Calculated properties

formula, symmetry, case, method, remark, result, expt.
TiIrO4, Cmmm, -, "r2SCAN+DMFT at 600 K with no U on the anions, paramagnetic, from the conductivity under 0.5 eV", -, plasma energy ħω_p from σ1(ω) below 0.5 eV in dynamical mean-field theory 2.75 eV, -
BaTe3Zr, #62, -, HSE06, k-mesh untested, HSE06 lattice thermal conductivity in the a direction at 300 K from the phonon BTE 0.85 W/(m·K); lattice thermal conductivity along the b axis at 300 K from the Boltzmann transport equation with HSE06 1.99 W/(m·K); BTE-predicted c-direction phonon thermal conductivity κph at 300 K in HSE06 0.68 W/(m·K); Tr(κL)/3 of the isotope-pure crystal at 300 K from the phonon Boltzmann equation with HSE06 1.18 W/(m·K); highest principal lattice thermal conductivity at 300 K from the Peierls–Boltzmann equation with the HSE06 hybrid functional 1.99 W/(m·K), -
In3Se4, #166, -, optB86b-vdW, -, magnetic moment per atom 0.00 μ_B/atom, -
spinel cadmium aluminate, -, -, r2SCAN0, -, high-frequency dielectric constant ε∞ 3.18; min. optical phonon freq. (Γ point) 146 cm⁻¹; highest phonon frequency at Γ with the non-analytical term correction 822 cm⁻¹, -
Ba3As2P, P-62m, -, r2SCAN, -, magnetic moment per atom 0.00 μ_B/atom, -
MgP2Zn2, #164, -, r2SCAN+rVV10, -, formation energy -0.48 eV/atom, -
wolframite-type manganese molybdate, -, -, r2SCAN+U, -, density ρ 5.20 g cm⁻³; energy relative to competing phases -78 meV per atom, "MnMoO4 (α, C2/m): density = 4.05 g/cm³ (297 K, pycnometry)"
Cu2HgS3SeSi, #8, -, r2SCAN, -, "λ (r2SCAN, 0.05 holes/atom) 0.215; ω_log (r2SCAN, 0.05 holes/atom) 13.8 meV; Tc (anisotropic, r2SCAN, 0.05 holes/atom) 0.0 K; superconducting Tc at 0.05 holes/atom (r2SCAN) 0.0 K", -
Ho3Cu2Ga4, P3m1, -, r2SCAN, -, modulus of rigidity 52 GPa; E 130 GPa, -
Al4C2SSe, #82, -, HSE06, -, formation energy -0.59 eV/atom, -
CrZrSbO6, P42nm, -, r2SCAN+U, -, magnetic moment per atom 0.00 μ_B/atom, -
tristrontium aluminate (Sr3Al2O6), #15, temperature: 300, r2SCAN, -, "maximum directional lattice thermal conductivity at 300 K from the Boltzmann transport equation with r2SCAN 2.97 W/(m·K); directionally averaged lattice thermal conductivity κl at 300 K for a monoisotopic composition (Peierls–Boltzmann equation, r2SCAN) 2.15 W/(m·K); relative weight of four-phonon processes in the scattering of heat-conducting phonons at 300 K (r2SCAN Boltzmann transport) 12.3 %; phonon mean free path at which the normalized cumulative κL reaches 0.5 (BTE with r2SCAN, T = 300 K) 10.2 nm; κL along a at 300 K (BTE, r2SCAN) 2.38 W/(m·K); b-axis κl at T = 300 K obtained by solving the BTE with the r²SCAN functional 1.60 W/(m·K)", -
LaAuTl2, I4/mmm, -, "isotropic Eliashberg theory in PBEsol, with spin-orbit coupling", -, "superconducting critical temperature Tc (isotropic Migdal–Eliashberg, SOC included) 4.5 K", -
P2Sc3, #62, -, r2SCAN+rVV10, -, density ρ 3.48 g cm⁻³; energy relative to competing phases -22 meV per atom; atomisation energy per atom 5.39 eV/atom; N(EF) 0.51 per eV per atom, -
cubic barium tin oxide, -, "temperature: 300, mass of: O, mass: 4.0", "Boltzmann equation in the hybrid HSE06, with O's mass set to 4", -, "average lattice thermal conductivity at 300 K from the Boltzmann transport equation (HSE06, mass of one element changed) 12.81 W/(m·K); lattice thermal conductivity along the most conductive direction at 300 K from the Boltzmann transport equation (HSE06, atomic mass of one element changed) 12.81 W/(m·K); smallest eigenvalue of κ_lat (HSE06, phonon BTE, T = 300 K, one element's mass altered) 12.81 W/(m·K); HSE06 BTE anisotropy factor of κ_lat (max/min over directions) at T = 300 K with the mass of one atomic species changed 1.00; mean lattice thermal conductivity κl at 300 K from HSE06 Boltzmann transport, with all elements monoisotopic and one assigned a different mass 13.28 W/(m·K); phonon ⟨Γ/ω⟩ at 300 K (HSE06, BTE, modified mass for one element) 2.21 %", -
9R-barium manganite, #166, -, r2SCAN+U, -, formation energy -2.54 eV/atom, -
α-zinc thioaluminate, -, -, ensemble Monte Carlo (on r2SCAN's valleys corrected by HSE06), -, average electron velocity over the first 50 nm at 100 kV/cm 0.845 10⁷ cm/s; electron drift velocity under an applied field of 100 kV/cm 0.89 10⁷ cm/s, -
IrSiTi(210) slab, #62, -, r2SCAN, -, surface energy γ 2.23 J m-2, -
Sb4TeS2, R-3m, -, r2SCAN+rVV10, without spin-orbit coupling, computed E_gap 0.00 eV, -
Ag2CdS3SeSn, #8, -, TASK, -, computed E_gap 1.20 eV, -
Laves phase Bi2Cs, -, -, r2SCAN+rVV10, -, modulus of rigidity 13 GPa; E 33 GPa, -
GaSi2Y6, #189, -, r2SCAN, -, modulus of rigidity 43 GPa; E 107 GPa, -
α-gallium germanium telluride, -, -, r2SCAN+D4, -, formation energy -0.28 eV/atom, -
rhodplumsite (Pb2Rh3S2), -, -, r2SCAN+rVV10, -, "majority-minus-minority spin polarisation of the current 0.00 %; Fermi velocity (RMS average) 3.42 10⁵ m/s; min. plasma freq. over all directions 2.79 eV; ρλ 22.1 10⁻¹⁶ Ω m²; ρ × λ (best axis) 21.1 10⁻¹⁶ Ω m²; resistivity × electron MFP, worst axis 24.4 10⁻¹⁶ Ω m²", -
TbMn4Si2, Cmmm, -, "r2SCAN+DMFT at 600 K with a fixed double counting, paramagnetic, from the conductivity under 0.5 eV", -, plasma energy ħω_p from σ1(ω) below 0.5 eV in dynamical mean-field theory 3.57 eV, -
Al2Cu2STe3, #5, -, "strained cells' levels (r2SCAN, without spin-orbit coupling)", -, deformation potential constant for holes 1.3 eV, -
Ba4I3S, #13, -, r2SCAN, -, density ρ 4.97 g cm⁻³; energy relative to competing phases 31 meV per atom; atomisation energy per atom 3.62 eV/atom; N(EF) 0.47 per eV per atom, -
O18SrV13, #1, -, r2SCAN+U, -, magnetic moment per atom 0.00 μ_B/atom, -
Ag2In2S5Zn, #8, -, r2SCAN, -, volume 23.5 Å^3/atom, -
PdPtSi2, #11, -, "Eliashberg theory (on r2SCAN's linear response, with PBEsol's spin-orbit correction)", -, "λ⟨ω²⟩ (r2SCAN, with any SOC correction) 164 meV²; logarithmic average phonon frequency ω_log in r2SCAN, including any spin-orbit correction 15.3 meV", -
As3Ti4, #220, -, optB86b-vdW, -, magnetic moment per atom 0.00 μ_B/atom, -
chalcopyrite BeSiAs2, I-42d, temperature: 900, r2SCAN+rVV10, -, "maximum directional lattice thermal conductivity at 900 K from the Boltzmann transport equation with r2SCAN 30.27 W/(m·K); directionally averaged lattice thermal conductivity κl at 900 K for a monoisotopic composition (Peierls–Boltzmann equation, r2SCAN) 29.79 W/(m·K); relative weight of four-phonon processes in the scattering of heat-conducting phonons at 900 K (r2SCAN Boltzmann transport) 27.8 %; phonon mean free path at which the normalized cumulative κL reaches 0.5 (BTE with r2SCAN, T = 900 K) 150.0 nm; κL along a at 900 K (BTE, r2SCAN) 29.48 W/(m·K); b-axis κl at T = 900 K obtained by solving the BTE with the r²SCAN functional 29.48 W/(m·K)", -